DFT results

Q: What does rev-vdW-DF2 give for an ordered monolayer of the phosphonic acid C8H19O3P (R-PO(OH)2 → RPO3H* + ½ H2, R = octyl) on bare θ-TaN(0001), ending in Ta (remark: not checked against measurements; the uncoated surface has a lower, rebuilt form; a small difference, which magnifies errors; at one density or more, a head's P has sunk onto the metal, so it's no plain phosphonate; at one density or more, a packing that reacted further is lower, so the layer may not last; at one density or more, a proton has passed between the heads, so the equation gives their average form)?
A: The ΔE_rxn per additional molecule for a coverage change from 3.36 to 3.84 nm⁻² (exothermic if negative) is -7.0 eV and the ΔE_rxn per additional molecule for a coverage change from 3.84 to 4.48 nm⁻² (exothermic if negative) is -2.3 eV.

Q: What does optB88-vdW on rev-vdW-DF2 geometries give for an ordered monolayer of the carboxylic acid C8H8O2 (R-COOH → RCOO* + H*, R = benzyl, H* on a surface anion) on pristine (101̄0) face of AlN (remark: not checked against measurements; a small difference, which magnifies errors)?
A: The ΔE_rxn per additional molecule for a coverage change from 2.59 to 3.24 nm⁻² (exothermic if negative) is -5.3 eV and the ΔE_rxn per additional molecule for a coverage change from 3.24 to 4.32 nm⁻² (exothermic if negative) is -2.8 eV.

Q: What does r2SCAN+rVV10 on rev-vdW-DF2 geometries give for an ordered monolayer of the thiol C7H8S (R-SH → RS* + H*, R = benzyl, H* on a surface anion) on adsorbate-free anatase TiO₂(101) (remark: not checked against measurements; a small difference, which magnifies errors; at one density or more, protons moved, so the layer isn't quite the equation's product)?
A: The ΔE_rxn per additional molecule for a coverage change from 2.58 to 3.45 nm⁻² (exothermic if negative) is -1.2 eV and the ΔE_rxn per additional molecule for a coverage change from 3.45 to 5.17 nm⁻² (exothermic if negative) is -0.7 eV.

Task: estimate the BEEF-vdW on rev-vdW-DF2 geometries result for an ordered monolayer of the aminosilane C10H17NSi (O-H* + R-SiMe2(NMe2) → O-SiMe2R* + HNMe2, R = phenyl) on Si(111), with one OH on each top Si atom (remark: not checked against measurements; a small difference, which magnifies errors; at one density or more, includes a rearrangement of the surface).
Answer: ΔE_rxn per additional molecule for a coverage change from 2.61 to 3.13 nm⁻² (exothermic if negative) 1.7 eV

Task: estimate the BEEF-vdW on rev-vdW-DF2 geometries result for an ordered monolayer of the carboxylic acid C12H22O2 (R-COOH → RCOO* + ½ H2, R = undec-10-enyl) on clean Ir(111) (remark: not checked against measurements; a thicker slab probably binds a little more strongly; a small difference, which magnifies errors).
Answer: ΔE_rxn per additional molecule for a coverage change from 3.93 to 4.49 nm⁻² (exothermic if negative) -0.4 eV and ΔE_rxn per additional molecule for a coverage change from 4.49 to 5.24 nm⁻² (exothermic if negative) -0.6 eV

Task: estimate the optB88-vdW on rev-vdW-DF2 geometries result for an ordered monolayer of the amine C4H11N (R-NH2 → RNH2*, R = butyl) on clean rutile SnO₂(110) (remark: not checked against measurements; sensitive to the slab's thickness; a small difference, which magnifies errors).
Answer: ΔE_rxn per additional molecule for a coverage change from 2.33 to 3.11 nm⁻² (exothermic if negative) -2.0 eV

Task: estimate the optB88-vdW on rev-vdW-DF2 geometries result for an ordered monolayer of the phosphonic acid C4H11O3P (R-PO(OH)2 → RPO3H* + ½ H2, R = butyl) on clean Al(111) (remark: not checked against measurements; a thicker slab binds a little more weakly; a small difference, which magnifies errors).
Answer: ΔE_rxn per additional molecule for a coverage change from 3.63 to 4.15 nm⁻² (exothermic if negative) -3.2 eV and ΔE_rxn per additional molecule for a coverage change from 4.15 to 4.84 nm⁻² (exothermic if negative) -2.4 eV